At the derived from a search for surface states (r2SCAN) level, SrBe3O4 in P-62c, hexagonal shows a semilocal Eg(surface)/Eg(bulk) of 77 %.